Calculated properties

## BaPb2Br3I3 in P-6, #174
PBEsol results
remark: doubtful: the cell and its end members may not have kept one structure
energy of mixing from BaBrI and PbBrI in the P-62m structure: 8.055 meV/atom

## Ba2PbBr3I3 in P-62m, #189
PBEsol results
remark: doubtful: the cell and its end members may not have kept one structure
energy of mixing from BaBrI and PbBrI in the P-62m structure: 10.04 meV/atom